Calculated properties

Bi2Sb4Te9 in P1, neutral tellurium vacancy (V_Te) (site 6 of 9), 30-atom supercell, elemental reference states by LDA (remark: doubtful: it includes the strain energy of another functional's geometry) -> formation energy 1.96 eV
alpha-quartz silica, neutral silicon vacancy (V_Si), 27-atom cell, O-rich growth conditions by GGA-PBEsol -> formation energy 7.69 eV
IrTi3Si4 in Pm, neutral silicon-on-iridium antisite (Si_Ir), 32-atom supercell, elemental reference states by LDA (remark: doubtful: it includes the strain energy of another functional's geometry) -> formation energy 2.19 eV
Ni3Pd2PtSi3 in Amm2, neutral palladium vacancy (V_Pd), 36-atom supercell, elemental reference states by r²SCAN (remark: doubtful: it includes the strain energy of another functional's geometry) -> formation energy 1.59 eV